First-principles data

## GeSi3 in R3m, +1.6% biaxial strain in the (0001) plane
DFT-LDA results
calculated band-gap energy: 0.4 eV

## tetragonal Be1 P4 Pb1 Sn1 Zn1 in No. 82, on the lattice of BeZnSnPbAs4
HSE results
calculated band-gap energy: 0.8 eV

## rhombohedral ordered PbS0.25Se0.5Te0.25 in No. 160, at 6 GPa
DFT-LDA results
remark: doubtful: the gap is so narrow that the bands may be crossed or inverted
calculated band-gap energy: 0.1 eV

## tetragonal ordered In0.25Ga0.25Al0.5N in No. 121, -2.4% biaxial strain in the (001) plane
GGA-PBEsol results
calculated band-gap energy: 1.9 eV